Computed values

* Ca2RhIr4B4 (Fmmm, #69): DFT (r2SCAN) 3d-projected local density of states at the Fermi level per eV per calcium atom 0.17, 4d-projected local density of states at the Fermi level per eV per rhodium atom 0.35, 5d-projected local density of states at the Fermi level per eV per iridium atom 0.40, 2p-projected local density of states at the Fermi level per eV per boron atom 0.33
* C9H11N3O2S (Cc, #9): r²SCAN+rVV10 EFG tensor eigenvalue Vzz for S 21.8 ×10²¹ V/m², electric field gradient asymmetry η at the sulfur nucleus 0.61, absolute value of eQV_zz/h at the sulfur nucleus 36.5 MHz, max. NQR freq. (S) 19.4 MHz
* C8H13NO3S (P21, #4): r²SCAN+rVV10 elastic constant C44 8.3 GPa, elastic constant C55 7.4 GPa, elastic constant C66 12.9 GPa, elastic constant C15 0.4 GPa, elastic constant C25 -0.6 GPa, elastic constant C35 -1.4 GPa
* Sr5Ge2Bi2 (Cmce): r²SCAN+rVV10 maximum spin moment within an atomic sphere 0.15 μ_B, energy change from the most favourable altermagnetic order to the most favourable competing order -6.7 meV per magnetic atom
* strontium metaantimonate (SrSb2O6) (P63/mcm, #193), 121Sb Mössbauer spectrum: DFT (r2SCAN) δ(Sb) relative to InSb 8.00 mm/s, signed quadrupole coupling constant (QCC) of Sb -1.73 mm/s, EFG tensor eigenvalue Vzz for Sb 3.95 ×10²¹ V/m², electric field gradient asymmetry η at the antimony nucleus 0.00
* Sc3NbCo4 (I4/mmm, #139): DFT (r2SCAN) average imaginary part of the interband relative permittivity (800–2500 nm) 21
* C18H12BeN2O2S2 (Aea2, #41): hybrid DFT (HSE06) calculated Eg^dir 3.19 eV, bandgap calculated with spin–orbit coupling (SOC) 3.11 eV
* La3BiO7 (Cmcm, #63): DFT (r2SCAN) electron effective mass me* along the b direction 0.74 m₀, c-axis electron effective mass 0.96 m₀, effective mass of electrons along the crystallographic a axis 1.0 m₀
* Cu2ScSb2O4Se2 (I4/mmm): r²SCAN+rVV10 modulus of elasticity in shear 50.4 GPa, Young's modulus 125 GPa, transverse contraction ratio 0.25, volumetric mass density 6.42 g/cm3, bulk modulus B 76.1 GPa, Ranganathan–Ostoja-Starzewski anisotropy index 0.98
* Pd6Cu2Ga (Fmmm): DFT (r2SCAN) ωp 5.77 eV, rms Fermi velocity ⟨v_F²⟩^(1/2) 6.71 ×10⁵ m/s, ρ0λ product 10.8 ×10⁻¹⁶ Ω m², min. plasma freq. 5.65 eV, largest principal value of ωp 5.86 eV, ρλ along the most favorable axis 10.5 ×10⁻¹⁶ Ω m²
* Ti3MoN4 (Pm-3m, #221): DFT (r2SCAN) 3d-projected local density of states at the Fermi level per eV per titanium atom 0.68, 4d-projected local density of states at the Fermi level per eV per molybdenum atom 1.59, 2p-projected local density of states at the Fermi level per eV per nitrogen atom 0.18
* AgCuPuS3 (P-1): DFT (r2SCAN) magnitude of the spin contribution to the copper magnetic moment in the presence of SOC 0.19 μ_B, magnitude of the spin contribution to the plutonium magnetic moment in the presence of SOC 4.05 μ_B, magnitude of the spin contribution to the sulfur magnetic moment in the presence of SOC 0.10 μ_B, net spin magnetisation including spin-orbit coupling 3.86 μB per formula unit
* Mg3MnO4 (Pmmm): r²SCAN+U conduction-band effective mass 0.36 m₀
* C15 ScFe2: DFT (r2SCAN) dNN(Fe–Fe) 2.49 Å, Sc–Fe nearest-neighbor distance 2.92 Å
* Mg2Co3CrS8 (R-3m, #166): DFT (r2SCAN) calculated Eg^dir 1.15 eV
* Y3Ni8Al (R3m, #160): DFT (r2SCAN) lightness (L*) 79, a* coordinate in CIELAB color space 1, b* value 4, C*ab 4